Calculated properties

LiTl2TiCl6 in R-3, no. 148, (10-10) face, 6.0 Å film
functional: r2SCAN
average nearest-neighbour interatomic distance: 2.441 Å
vertical distance between the film's topmost and bottommost nuclei: 8.014 Å
shortest interatomic distance: 2.220 Å

Hf3Zr2CN4 in I4/mmm, no. 139, (110) face, 9.1 Å film
functional: PBEsol
average nearest-neighbour interatomic distance: 2.175 Å
vertical distance between the film's topmost and bottommost nuclei: 6.990 Å
shortest interatomic distance: 2.071 Å

Ti2VMo2 in R-3m, no. 166, (0001) face, 18.0 Å film
functional: r2SCAN
average nearest-neighbour interatomic distance: 2.608 Å
vertical distance between the film's topmost and bottommost nuclei: 16.84 Å
shortest interatomic distance: 2.511 Å

YPd2Sb, (11-20)-cut slab, about 11 Å thick (on the ordered crystal's own axes), with Ag for the outermost Pd
functional: PBEsol
average nearest-neighbour interatomic distance: 2.766 Å
z_max − z_min of the atomic positions: 9.754 Å
dNN between a substituted site and the rest of the film: 2.882 Å

Ga3BN3P in P3m1, no. 156, (11-20) face, 7.9 Å film
functional: HSE06
average nearest-neighbour interatomic distance: 1.800 Å
vertical distance between the film's topmost and bottommost nuclei: 6.784 Å
shortest interatomic distance: 1.399 Å

eta-AuSn4 in Ccce, no. 68, (001) face, 6.5 Å film
functional: r2SCAN
average nearest-neighbour interatomic distance: 2.703 Å
vertical distance between the film's topmost and bottommost nuclei: 4.754 Å
shortest interatomic distance: 2.700 Å

WSi in P4/nmm, no. 129, (101) face, 11.0 Å film
functional: r2SCAN
average nearest-neighbour interatomic distance: 2.543 Å
vertical distance between the film's topmost and bottommost nuclei: 10.07 Å
shortest interatomic distance: 2.510 Å

BaCd, (110)-cut slab, about 9 Å thick, with Y for the outermost Ba
functional: PBEsol
average nearest-neighbour interatomic distance: 3.294 Å
z_max − z_min of the atomic positions: 5.462 Å
dNN between a substituted site and the rest of the film: 3.158 Å